Calculations on a (0 0 1)-oriented Al₁₂Si surface (Im3̄) (d_slab = 3.8 Å) with DFT (LDA) (remark: doubtful) yield a density of electronic states g(E) within roughly 0.2 eV on either side of the Fermi level of 0.725 states/eV per atom.
Calculations on Rb₂OsCl₄Br₂ (I4/mmm) with SevenNet-l3i5 (machine-learned potential) yield a compression modulus of 10 GPa.
With HISS, we obtain for a (1 0 0)-oriented SrMg₂Ag₄ surface (I4/mmm) (d_slab = 10.7 Å) a calculated bandgap of 0.0 eV.
Calculations on W substituting for Mo (WMo) (site 2 of 3) in TiMo₃Ga₂C₂ (P3m1) (1-in-12 replacement) with DFT (r2SCAN) yield a density of electronic states g(E) within roughly 0.4 eV on either side of the Fermi level of 0.462 states/eV per atom.
With DFT (PBEsol), we obtain for a (1 1 0)-oriented MgZr₂Pt surface (P4mm) (d_slab = 7.0 Å) a density of electronic states g(E) within roughly 0.2 eV on either side of the Fermi level of 0.958 states/eV per atom.
With HSEsol, we obtain for Re substituting for Ge (ReGe) in orthorhombic GeSe (1-in-16 replacement) (remark: doubtful: the run may have ended in a false, metastable or unconverged electronic or spin state) a calculated energy gap between occupied and unoccupied states of 0.000 eV.
With DFT (r2SCAN), we obtain for NbV₂Cr (C2/m) an isotropic aggregate VS of 2.523 km/s and a Debye temperature from elastic wave velocities of 352.2 K.
With r²SCAN+D3(BJ), we obtain for Cd₂Al₇GeAs₈S₂ (Cm) (dopants far apart) (remark: doubtful) a total spin moment ms of the cell of 0.222 μ_B and a max. atomic spin moment ms of 0.086 μ_B.
Calculations on Li₂SrAsH (Cmcm) with hybrid DFT (HSE06) yield an average electron effective mass of 0.73 mₑ.
Calculations on a neutral interstitial O atom (Oᵢ) in KCu₂TaSe₄ (Pm) (32-site supercell, all Δμ = 0 relative to the elemental phases) with DFT (r2SCAN) yield an E_form of -1.1 eV.
Calculations on ScCuSnS₃ (Cmc2₁) with SCAN0 yield a calculated largest eigenvalue gap in the neighborhood of the Fermi level of 2.757 eV and a calculated energy gap between occupied and unoccupied states of 2.757 eV.
Calculations on a neutral Se antisite on the Mo site (SeMo) (site 2 of 2) in Mo₂SnSe₆ (Cm) (supercell of 27 atoms) with r²SCAN+rVV10 yield an average outward breathing displacement of the defect's nearest neighbours of 0.117 Å and a largest displacement magnitude among host-lattice atoms of 0.541 Å.
Calculations on Hf substituting for Ti (HfTi) (13-fold site) in Ti₄MnCu (P4/mmm) (1-in-16 replacement) with r²SCAN+SOC yield a density of electronic states g(E) within roughly 0.4 eV on either side of the Fermi level of 1.249 states/eV per atom.
Calculations on SrIrZnO5 (C2/c) with DFT (LDA) yield a density of electronic states g(E) within roughly 0.4 eV on either side of the Fermi level of 0.670 states/eV per atom, a spin polarization near the Fermi level of -2.77 % and a max. atomic spin moment ms of 0.518 μ_B.
Calculations on Ba2PtInO6 (Fm-3m) with r²SCAN+D3(BJ)-ATM yield a density of electronic states g(E) within roughly 0.4 eV on either side of the Fermi level of 0.574 states/eV per atom.
Calculations on Ti substituting for Mn (TiMn) in MnB (I4₁/amd) (1-in-16 replacement) with DFT (r2SCAN) yield an a-axis lattice constant of 2.968 Å, a unit-cell edge length c of 15.41 Å, a doped-site bond distance d_avg, averaged over the 7 nearest neighbours of 2.261 Å and a change in cell volume per atom of 0.994 %.
Calculations on F substituting for O (FO) in Y₂AuP₂O (C2/m) (1-in-6 replacement) with DFT (r2SCAN) yield a density of electronic states g(E) within roughly 0.4 eV on either side of the Fermi level of 0.145 states/eV per atom.
Calculations on a neutral Zn vacancy (VZn) in La₅Ru₂Zn (Fmmm) (32-site supercell, all Δμ = 0 relative to the elemental phases) with DFT (PBEsol) (remark: doubtful: it relaxed to a cell whose proportions differ from the given one's by over 8%) yield an E_form of 1.0 eV.
With DFT (r2SCAN), we obtain for a (1 0 0)-oriented SrAu₂Zn₂ surface (P4/nmm) (d_slab = 6.8 Å) a specific surface energy of 0.8 J m⁻².
Calculations on MgCdZn₂O₄ (I4̄m2) with DFT (PBEsol) yield a compression modulus of 165 GPa.
With HSEsol, we obtain for Nb₈Pt (I4/mmm) a density of electronic states g(E) within roughly 0.2 eV on either side of the Fermi level of 0.640 states/eV per atom.
Calculations on AsO2 (Pnma) with HSEsol yield a calculated bandgap of 5.4 eV.
Calculations on a neutral Sr vacancy (VSr) (9-fold site) in Sr₂HgP₂ (Cmc2₁) (supercell of 30 atoms) with DFT (r2SCAN) yield a calculated largest eigenvalue gap in the neighborhood of the Fermi level of 0.740 eV and a calculated energy gap between occupied and unoccupied states of 0.000 eV.
Calculations on TaSi2C3 (Cm) with MN15-L yield a density of electronic states g(E) within roughly 0.4 eV on either side of the Fermi level of 0.258 states/eV per atom.